{"compound": "scandium trialuminide", "space_group": "Pm-3m", "system": "L1_2 structure, uniaxial compression along [111], all other stress components relaxed", "method": "RPBE", "compressive true stress σ_true at 12% compressive strain [GPa]": 26.2}
{"compound": "ruthenium monosilicide", "space_group": "Pm-3m", "system": "under [110] uniaxial compressive stress", "method": "r2SCAN", "remark": "run without spin, though a magnetic state lies lower at the highest stress; past the first instability in r2SCAN", "compressive true stress σ_true at 10% compressive strain [GPa]": 37.8, "compressive true stress σ_true at 12% compressive strain [GPa]": 42.3, "compressive true stress σ_true at 12.9% compressive strain [GPa]": 42.5, "compressive true stress σ_true at 14% compressive strain [GPa]": 42.2, "compressive true stress σ_true at 16% compressive strain [GPa]": 38.2}
{"compound": "silicon carbide", "space_group": "F-43m", "system": "under [100] uniaxial compressive stress", "method": "r2SCAN", "compressive true stress σ_true at 24% compressive strain [GPa]": 53.7, "compressive true stress σ_true at 26% compressive strain [GPa]": 55.4, "compressive true stress σ_true at 28% compressive strain [GPa]": 57.4, "compressive true stress σ_true at 30% compressive strain [GPa]": 59.7}
{"compound": "titanium aluminide", "space_group": "P4/mmm", "system": "L1₀, compressive loading along [001], remaining stress components relaxed to zero", "method": "RPBE", "remark": "past the first instability in r2SCAN", "compressive true stress σ_true at 12% compressive strain [GPa]": 9.14, "compressive true stress σ_true at 12.9% compressive strain [GPa]": 9.26, "compressive true stress σ_true at 14% compressive strain [GPa]": 9.12, "compressive true stress σ_true at 16% compressive strain [GPa]": 7.87}